DFT results

With HSE06, we obtain for a (10-10) slab of Cs3ClBr2 (P-3m1, trigonal) (13.0 Å thick) an EA of 1.52 eV.
Calculations on neutral tantalum on the hafnium site in a sheet of HfZrTaSe6 (36-atom supercell) with r²SCAN yield a vertical height h between the lowest and highest atoms of 3.250 Å, a mean radial shift ⟨Δr⟩ of the defect's first neighbours (negative if inward) of -0.024 Å and a maximum host-atom displacement of 0.140 Å.
With vdW-DF-cx, we obtain for K2AuI5 (C2/m) an average electron effective mass of 0.13 m_0.
Calculations on a 2D sheet of LiZnCl3 (C2/m, monoclinic) (2-layer-thick film) with r²SCAN+D3(BJ) yield an ionization potential (IP) of 8.16 eV.
With PBEsol, we obtain for a (110) slab of Ru2AuAl3 (P4/mmm, tetragonal) (6.5 Å thick) a workfunction of 4.84 eV.
Calculations on rubidium on the strontium site (site 2 of 2) in Sr3Ti2RuO9 (P-3m1, trigonal) (substitution level 1/6) with PBEsol yield a ΔE_sub of 3.70 eV.
With r²SCAN, we obtain for TaPd6Bi (P4/mmm, tetragonal) a near-Fermi-level density of states (DOS, window half-width ≈ 0.4 eV) of 0.519 states/eV per atom.
With HSE06, we obtain for a (001) slab of Ti3Zn2N (P4132, cubic) (10.1 Å thick) a calculated band gap of 0.00 eV.
With HSE06, we obtain for antimony on the germanium site (site 5 of 5) in Sn5Ge5Si6 (P3m1, trigonal) (substitution level 1/15) (remark: doubtful) a M_tot per cell of 1 μ_B.
With LAK, we obtain for Ba3Sr3BiSb2Cl3 (Cm, monoclinic) (remark: doubtful) an average electron effective mass of 0.45 m_0.
Calculations on vanadium on the tellurium site in tellurium(VI) oxide (P6322, hexagonal) (substitution level 1/12) with r²SCAN+D3(BJ)-ATM yield a M_tot per cell of 1 μ_B and a maximum site-projected spin moment of 0.143 μ_B.
Calculations on a (10-10) slab of NiAs-type barium monoxide (P63/mmc, hexagonal) (9.7 Å thick) with HISS yield a calculated band gap of 2.17 eV. In the lab, bulk BaO (Fm-3m) shows a band gap of 3.9 eV.
Calculations on a neutral Cu vacancy (site 4 of 7) in Pd2Cu13 (P-1) (30-atom cell) with HSEsol yield a near-Fermi-level density of states (DOS, window half-width ≈ 0.4 eV) of 0.232 states/eV per atom.
Calculations on BGe5N8 (P1, triclinic) (far configuration) with OFR2 (remark: doubtful: the moment doesn't fit the electron count, so bands are partly filled on this k-mesh) yield a M_tot per cell of 1.5 μ_B and a maximum site-projected spin moment of 0.426 μ_B.
With LDA, we obtain for a (001) slab of Sc2Ge (P4/nmm, tetragonal) (22.3 Å thick) a workfunction of 3.30 eV.
Calculations on Hf3NbAl8 (Cm, monoclinic) with optB88-vdW yield a near-Fermi-level density of states (DOS, window half-width ≈ 0.4 eV) of 0.418 states/eV per atom.
With mBEEF, we obtain for a (10-11) slab of hexagonal tantalum heminitride (P-31m, trigonal) (13.4 Å thick) a near-Fermi-level density of states (DOS, window half-width ≈ 0.2 eV) of 0.510 states/eV per atom.
With Stillinger-Weber (force field), we obtain for ZnCdHg6Te8 (Pm, monoclinic) a S-wave velocity of the polycrystalline material of 1.446 km s⁻¹ and an elastic-constant Debye temperature TD of 150.6 K.
With PBEsol, we obtain for the (010) surface of CuSbS (Pnma) (7.9 Å film) a workfunction of 4.80 eV.
Calculations on neutral palladium on the gold site in PdAu2Ag5 (Pbam, orthorhombic) (32-atom simulation cell, with respect to the elemental phases) with HSE06 (remark: doubtful: it includes the strain energy of another functional's geometry) yield a formation enthalpy of -0.22 eV.
With r²SCAN, we obtain for Cd3HgS4 (Amm2) (remark: doubtful) a cell volume per atom of 26.9 A^3/atom.
With PET-OMat-S (machine-learned potential), we obtain for Sr4Pd8BiSb3 (Fmm2) a S-wave velocity of the polycrystalline material of 1.506 km s⁻¹ and an elastic-constant Debye temperature TD of 173.4 K.
With HSE03, we obtain for a (11-20) slab of Ti4CuAl3 (R3m, rhombohedral) (4.3 Å thick) a workfunction of 3.76 eV.
Calculations on a (100) slab of Rb4IrO4 (I4/m, tetragonal) (16.3 Å thick) with r²SCAN+D3(BJ)-ATM (remark: not the ground state; doubtful: it includes the strain energy of another functional's geometry) yield a surface energy γ of 0.61 J m-2.
With PBEsol+DMFT, we obtain for In substituting for Nb in 2H-NbS2 (P63/mmc) (1 in 8) a long-time d-shell moment in the paramagnet (maximum over sites) of 0.249 μ_B and a maximum instantaneous local moment of a d shell of 1.697 μ_B.
Calculations on NaLiZnTe2 (P3m1) with HSE06 yield a calculated lowest direct bandgap of 1.771 eV and an orientationally averaged effective hole mass (harmonic average) of 0.445 m_0.
With MACE-MPA-0 (machine-learned potential), we obtain for La5As3PSb (Cm, monoclinic) a S-wave velocity of the polycrystalline material of 2.607 km s⁻¹ and an elastic-constant Debye temperature TD of 275.3 K.
Calculations on Sc2FeSiGe (C2/m) with r²SCAN yield a unit cell dimension a of 9.886 Å, a b lattice parameter of 3.976 Å, a cell length c of 9.511 Å, a density of 4.978 g cm⁻³, a mean nearest-neighbour distance of 2.480 Å and a ∠(a, c) of the conventional cell of 118.4 deg.
Calculations on a neutral sulfur vacancy defect (site 3 of 7) in MgZn7S7Te (P1, triclinic) (32-atom supercell) with GW (G0W0 from HSE06) yield a calculated largest eigenvalue gap in the neighborhood of the Fermi level of 2.339 eV and a calculated ε(lowest unoccupied) − ε(highest occupied) of 2.339 eV.
Calculations on a (11-20) slab of Ba2SnTe3 (P-3m1, trigonal) (7.1 Å thick) with LDA yield an EA of 3.01 eV.
With HSE06, we obtain for TaTi2SiC4 (P3m1, trigonal) a calculated band gap of 0.00 eV.
With TM, we obtain for a neutral silver vacancy defect in Mg2AgO6I (R3, rhombohedral) (40-atom simulation cell, with respect to the elemental phases) (remark: doubtful: it includes the strain energy of another functional's geometry) a formation enthalpy of 0.68 eV.